Computed values

1. In3AuCa3Ge2 (P-62m): DFT-r2SCAN single-crystal elastic constant C11 108 GPa, single-crystal elastic constant C12 34.4 GPa, single-crystal elastic constant C13 31.9 GPa, single-crystal elastic constant C33 118 GPa, single-crystal elastic constant C44 45.9 GPa
2. Rb3SbSe3 (P2_13): r2SCAN+rVV10 E_hull 0.0 meV per atom, cohesive energy 3.04 eV atom⁻¹, volumetric mass density 3.97 g/cm³, E_form (SOC) -1.126 eV atom⁻¹
3. Na2CoPO4F (Pbcn): r2SCAN+U mean local plus induced spin moment per Co atom 3 μB
4. mullite-type Al8O18B4: DFT-r2SCAN mean Bader atomic volume of aluminum 3.3 Å³, mean Bader atomic volume of boron 1.5 Å³, mean Bader atomic volume of oxygen 14.7 Å³
5. Ga2In6PdO8 (Fm-3m): DFT-r2SCAN bulk modulus 139 GPa
6. PtS6Cl2 (P-1): r2SCAN+rVV10 cohesive energy E_c including the spin-orbit interaction 3.16 eV atom⁻¹
7. ULiKSe3 (Cmcm): r2SCAN+rVV10 average Bader charge of K 0.83 e, average Bader charge of Li 0.86 e, average Bader charge of U 1.96 e, average Bader charge of Se -1.22 e
8. Nb2CuP (P21/m): DFT-r2SCAN V/N 14.7 Å3/atom